Simulation summary

Task: estimate the r2SCAN result for AgSnSb (space group F-43m) (uniaxial [001] strain of +2.25%, laterally clamped).
Answer: ⟨dNN⟩ 2.971 Å, d_min(Sb–first shell) 2.971 Å and longest center-to-vertex distance in the Sb coordination polyhedron 2.971 Å

Q: What does r2SCAN give for WAl5 (space group R32) (uniaxial [1-100] strain of +3.6%, laterally clamped)?
A: The ⟨dNN⟩ is 2.725 Å, the d_min(W–first shell) is 2.722 Å and the longest center-to-vertex distance in the W coordination polyhedron is 2.934 Å.

Task: estimate the PBEsol result for InGeS (space group P4/nmm) (in the YGeS lattice).
Answer: ⟨dNN⟩ 2.681 Å and average distance from the In site to its 9 nearest neighbors 2.961 Å

Q: What does r2SCAN+D3(BJ) give for MgNbI4 (space group R-3m) (in the MgVI4 lattice)?
A: The ⟨dNN⟩ is 2.907 Å and the average distance from the Nb site to its 6 nearest neighbors is 2.905 Å.

Q: What does r2SCAN give for NaNiO2 (sodium nickelate) (space group P21/c) (+1.5% shear, axes [100] and [010])?
A: The ⟨dNN⟩ is 1.992 Å, the d_min(Ni–first shell) is 1.900 Å and the longest center-to-vertex distance in the Ni coordination polyhedron is 2.122 Å.

Task: estimate the HSE06 result for Cs2K2Mg4SbP3 (space group I4mm) (in the Cs2K2Mg4SbAs3 lattice).
Answer: ⟨dNN⟩ 2.977 Å and average distance from the P site to its 4 nearest neighbors 2.675 Å

Task: estimate the HSE06 result for Cd2Zn4S3Se3 (space group P3m1) (+1% biaxial strain in the (10-10) plane, other dimensions held).
Answer: ⟨dNN⟩ 2.454 Å, d_min(Zn–first shell) 2.366 Å and longest center-to-vertex distance in the Zn coordination polyhedron 2.487 Å

Q: What does r2SCAN give for In3GaAsSb3 (space group Pm) (in the In3GaPSb3 lattice)?
A: The ⟨dNN⟩ is 2.652 Å and the average distance from the As site to its 4 nearest neighbors is 2.639 Å.

Q: What does HSE06 give for Cs2PbCl4Br2 (space group I4/mmm) (in the Cs2GeCl4Br2 lattice)?
A: The ⟨dNN⟩ is 2.841 Å and the average distance from the Pb site to its 6 nearest neighbors is 2.583 Å.

Task: estimate the r2SCAN result for bronze-phase titania (+0.75% shear, axes [001] and [010]).
Answer: ⟨dNN⟩ 1.850 Å, d_min(Ti–first shell) 1.764 Å and longest center-to-vertex distance in the Ti coordination polyhedron 2.132 Å

Task: estimate the r2SCAN result for Mg3Cu2In (space group P4/mmm) (+1.5% biaxial strain in (001), no Poisson relaxation).
Answer: ⟨dNN⟩ 2.792 Å and d_min(In–first shell) 3.145 Å

Q: What does r2SCAN give for CuNi4AlP (space group P4/mmm) (on the lattice of PdNi4AlP)?
A: The ⟨dNN⟩ is 2.338 Å and the average distance from the Cu site to its 12 nearest neighbors is 2.573 Å.

Q: What does PBEsol give for ZrPdGe (space group F-43m) (on the lattice of ZrPdSn)?
A: The ⟨dNN⟩ is 2.732 Å and the average distance from the Ge site to its 4 nearest neighbors is 2.732 Å.

Task: estimate the r2SCAN result for Ga4BAs3Sb2 (space group R3m) (in the Al4BAs3Sb2 lattice).
Answer: ⟨dNN⟩ 2.411 Å and average distance from the Ga site to its 4 nearest neighbors 2.531 Å

Q: What does r2SCAN give for Ba3In2O6 (space group I4/mmm) (uniaxial [110] strain of +2%, laterally clamped)?
A: The ⟨dNN⟩ is 2.262 Å, the d_min(Ba–first shell) is 2.571 Å and the longest center-to-vertex distance in the Ba coordination polyhedron is 2.799 Å.

Q: What does r2SCAN give for La3O2S (space group P-3m1) (in the La3N2S lattice)?
A: The ⟨dNN⟩ is 2.700 Å and the average distance from the O site to its 6 nearest neighbors is 2.658 Å.

Q: What does r2SCAN give for Sc3SeS (space group P2/m) (in the In3SeS lattice)?
A: The ⟨dNN⟩ is 2.731 Å and the average distance from the Sc site to its 6 nearest neighbors is 3.067 Å.

Q: What does r2SCAN give for MoGeO2 (space group C2/m) (-3% biaxial strain in (010), no Poisson relaxation)?
A: The ⟨dNN⟩ is 2.029 Å, the d_min(Mo–first shell) is 2.083 Å and the longest center-to-vertex distance in the Mo coordination polyhedron is 2.087 Å.

Q: What does r2SCAN give for PdCu3 (space group Cmcm) (in the PdZn3 lattice)?
A: The ⟨dNN⟩ is 2.659 Å and the average distance from the Cu site to its 12 nearest neighbors is 2.702 Å.

Task: estimate the r2SCAN result for Pt2B (space group P63/mmc) (+2.25% shear, axes [0001] and [11-20]).
Answer: ⟨dNN⟩ 2.168 Å, d_min(Pt–first shell) 2.168 Å and longest center-to-vertex distance in the Pt coordination polyhedron 2.199 Å

Task: estimate the r2SCAN result for Y2AsTe (space group R3m) (in the Sc2AsTe lattice).
Answer: ⟨dNN⟩ 2.779 Å and average distance from the Y site to its 6 nearest neighbors 2.852 Å

Q: What does r2SCAN give for Pt3Au2Cu (space group P-3m1) (uniaxial [1-100] strain of -1.5%, laterally clamped)?
A: The ⟨dNN⟩ is 2.680 Å, the d_min(Cu–first shell) is 2.605 Å and the longest center-to-vertex distance in the Cu coordination polyhedron is 2.787 Å.

Q: What does r2SCAN give for In4AlAs4Sb (space group R3m) (+1.5% shear, axes [1-100] and [11-20])?
A: The ⟨dNN⟩ is 2.607 Å, the d_min(In–first shell) is 2.642 Å and the longest center-to-vertex distance in the In coordination polyhedron is 2.834 Å.

Task: estimate the r2SCAN result for BaCu4As2 (space group Cmmm) (in the BaCu4P2 lattice).
Answer: ⟨dNN⟩ 2.502 Å and average distance from the As site to its 4 nearest neighbors 2.366 Å

Task: estimate the r2SCAN result for CoB (space group Cmcm) (+3.38% shear strain between [010] and [100]).
Answer: ⟨dNN⟩ 1.941 Å, d_min(B–first shell) 1.834 Å and longest center-to-vertex distance in the B coordination polyhedron 2.133 Å

Q: What does r2SCAN+D3(BJ) give for AuNCO (space group Cmcm) (in the AgNCO lattice)?
A: The ⟨dNN⟩ is 1.403 Å and the average distance from the Au site to its 2 nearest neighbors is 2.042 Å.

Q: What does r2SCAN give for Ti3Au (space group P4/mmm) (in the Ti3Cu lattice)?
A: The ⟨dNN⟩ is 2.769 Å and the average distance from the Au site to its 12 nearest neighbors is 2.823 Å.

Task: estimate the r2SCAN result for BaY2O4 (barium yttrium oxide) (space group Fd-3m) (+2.25% biaxial strain in (110), no Poisson relaxation).
Answer: ⟨dNN⟩ 2.361 Å, d_min(O–first shell) 2.324 Å and longest center-to-vertex distance in the O coordination polyhedron 2.567 Å

Task: estimate the r2SCAN result for KRb3Pt2H4 (space group P-4m2) (uniaxial [100] strain of -2.4%, laterally clamped).
Answer: ⟨dNN⟩ 2.117 Å, d_min(H–first shell) 1.655 Å and longest center-to-vertex distance in the H coordination polyhedron 1.656 Å

Q: What does r2SCAN give for Pt3Ag2Cu (space group P-3m1) (uniaxial [11-20] strain of +2%, laterally clamped)?
A: The ⟨dNN⟩ is 2.704 Å, the d_min(Pt–first shell) is 2.625 Å and the longest center-to-vertex distance in the Pt coordination polyhedron is 2.903 Å.

Q: What does r2SCAN give for Ti6Al2O (space group Fm-3m) (on the lattice of Ti6Ga2O)?
A: The ⟨dNN⟩ is 2.273 Å and the average distance from the Al site to its 12 nearest neighbors is 2.866 Å.

Task: estimate the HSE06 result for Na2PbGeSe4 (space group Cm) (+2.25% biaxial strain in the (010) plane, other dimensions held).
Answer: ⟨dNN⟩ 2.591 Å, d_min(Ge–first shell) 2.353 Å and longest center-to-vertex distance in the Ge coordination polyhedron 2.412 Å